[r²SCAN+rVV10] pseudomorphic Pt on Al(110) (remark: this method missed its lab check on wetting; the first layer mixes with or tears the substrate; a form with a torn or sheared substrate is lower): ΔE per atom for adding monolayer 3 from unstrained bulk metal = 0.04 eV, energy to add 2 monolayers together from the unstrained bulk metal, per cell with one atom in each = -1.14 eV